compound & symmetry & method & result & experiment \\
\hline
Ag5SeF2 & Cm & r²SCAN & interband imaginary permittivity ε″ at 3 eV 5.6; interband imaginary permittivity ε″ at 5 eV 4.4 & - \\
Pd7SnAs2Te2 & I4/mmm & r²SCAN & average atomic basin volume of palladium from Bader analysis 17.5 Å³; average atomic basin volume of tin from Bader analysis 15.8 Å³; average atomic basin volume of arsenic from Bader analysis 19.8 Å³; average atomic basin volume of tellurium from Bader analysis 26.9 Å³ & - \\
Cr$_{7}$TiO$_{12}$ (chromium titanium oxide) & P1 & r²SCAN+U shifted to the HSE06 gap & refractive index extrapolated to infinite wavelength 2.35; high-frequency dielectric constant 5.52; optical constant n at 589 nm 2.61; long-wavelength birefringence 0.072; birefringence at 589 nm 0.296; photon energy at which the direct absorption coefficient reaches 1 μm⁻¹ 2.08 eV & - \\
Y$_{3}$Zr$_{3}$RuBi$_{2}$ intermetallic & P$\bar{6}$2m & r²SCAN+rVV10 & mean atoms-in-molecules (AIM) charge on Y 1.48 e; mean atoms-in-molecules (AIM) charge on Zr 0.81 e; mean atoms-in-molecules (AIM) charge on Ru -3.03 e; mean atoms-in-molecules (AIM) charge on Bi -1.92 e & - \\
VMoAs$_{2}$ (vanadium molybdenum arsenide) & Pmc2$_{1}$ & r²SCAN & electronic density of states at the Fermi level N(E$_{F}$) 0.37 per eV per atom & - \\
PbZrO$_{3}$ (lead zirconium oxide) & R$\bar{3}$ & r²SCAN+rVV10 & bulk modulus K 51 GPa & PbZrO3 (Pbam): bulk modulus = 102 GPa \\
Hg$_{2}$Tl$_{7}$ intermetallic & P$\bar{3}$m1 & r²SCAN & distance between the nearest mercury and thallium atoms 3.18 Å; shortest Tl–Tl bond length 3.20 Å & - \\
CaPd6Ga4 & P-6m2 & r²SCAN & number of electrons in occupied 4d states per Pd atom 9.3; centroid of the occupied Pd 4d PDOS (E$_{F}$ = 0) -3.35 eV; number of electrons in occupied 4s states per Ga atom 1.2; centroid of the occupied Ga 4s PDOS (E$_{F}$ = 0) -6.80 eV; number of electrons in occupied 4p states per Ga atom 2.2; centroid of the occupied Ga 4p PDOS (E$_{F}$ = 0) -3.53 eV & - \\